Computed values

P at the Σ9 symmetric tilt GB in bcc W with boundary plane (114) and tilt axis [1-10], interstitial occupancy, solute areal density of 2.35×10¹⁴ cm⁻²
functional: PBEsol with spin–orbit coupling + Landauer transport
remark: the same calculation in r2SCAN missed its lab check on pure metals' clean boundaries; the functionals differ widely on the added resistance; may not be converged
segregation-induced change in GB specific resistance: 0.19 fΩ m²
area-specific resistance: 1.79 fΩ m²
average reflection probability R: 59.1 %
specific Landauer conductance (per unit area): 0.3305 ×10¹⁵ S/m²